tetragonal Na2KPS4 [#121] by r2SCAN meta-GGA → volumetric mass density 2.032 g/cm3, mean distance to the closest neighbouring atom 2.389 Å, a 7.030 Å, c-axis lattice parameter 8.081 Å, mean K-site bond distance (CN = 8) 3.410 Å
ScBiO3 [R-3] by r2SCAN meta-GGA → volumetric mass density 7.287 g/cm3, mean distance to the closest neighbouring atom 2.133 Å, a 5.714 Å, c-axis lattice parameter 14.60 Å, mean Bi-site bond distance (CN = 6) 2.369 Å
tetragonal CaRuZn2 [#123] by r2SCAN meta-GGA → volumetric mass density 6.553 g/cm3, mean distance to the closest neighbouring atom 2.632 Å, a 3.322 Å, c-axis lattice parameter 6.242 Å, mean Zn-site bond distance (CN = 5) 2.601 Å
rhombohedral CdZn6Se7 [#160] by DFT (PBEsol) → volumetric mass density 5.425 g/cm3, mean distance to the closest neighbouring atom 2.449 Å, a 4.022 Å, c-axis lattice parameter 69.33 Å, mean Se-site bond distance (CN = 4) 2.469 Å
tetragonal Hf2Zr2O [#123] by r2SCAN meta-GGA → volumetric mass density 9.969 g/cm3, mean distance to the closest neighbouring atom 2.441 Å, a 4.489 Å, c-axis lattice parameter 4.592 Å, mean O-site bond distance (CN = 6) 2.262 Å
tetragonal KAlF2Cl2 [#123] by r2SCAN meta-GGA → volumetric mass density 2.655 g/cm3, mean distance to the closest neighbouring atom 2.209 Å, a 3.671 Å, c-axis lattice parameter 8.118 Å, mean Al-site bond distance (CN = 4) 1.836 Å
trigonal LiScTe2 [#156] by DFT (PBEsol) → volumetric mass density 4.634 g/cm3, mean distance to the closest neighbouring atom 2.761 Å, a 4.146 Å, c-axis lattice parameter 7.392 Å, mean Sc-site bond distance (CN = 6) 2.914 Å
InYTe2 [R3m] by r2SCAN meta-GGA → volumetric mass density 5.517 g/cm3, mean distance to the closest neighbouring atom 3.179 Å, a 4.389 Å, c-axis lattice parameter 24.84 Å, mean Y-site bond distance (CN = 6) 3.097 Å
cubic NbIrSn [#216], -0.8% (001) biaxial strain by r2SCAN meta-GGA → volumetric mass density 11.32 g/cm3, mean distance to the closest neighbouring atom 2.679 Å, shortest Nb–neighbor distance in the first coordination shell 2.679 Å, longest Nb–X distance (X = first-shell neighbor) 2.679 Å, lattice strain perpendicular to the (001) planes 0.799 %
tetragonal MoCo4 [#87] by r2SCAN meta-GGA → volumetric mass density 9.487 g/cm3, mean distance to the closest neighbouring atom 2.481 Å, a 5.695 Å, c-axis lattice parameter 3.581 Å, mean Co-site bond distance (CN = 14) 2.687 Å
orthorhombic Ag2SiSe3 [#36] by r2SCAN meta-GGA → volumetric mass density 5.378 g/cm3, mean distance to the closest neighbouring atom 2.381 Å, a 12.16 Å, unit-cell edge length b 7.324 Å, c-axis lattice parameter 6.665 Å, mean Ag-site bond distance (CN = 4) 2.666 Å
tetragonal SrBrCl [#129], m/n superlattice, m = 1, n = 1 by r2SCAN meta-GGA → volumetric mass density 3.606 g/cm3, mean distance to the closest neighbouring atom 3.101 Å, a 5.098 Å, c-axis lattice parameter 7.193 Å, mean bond length at the Cl site for 4-fold coordination 3.063 Å, mean bond length at the Br site for 4-fold coordination 3.178 Å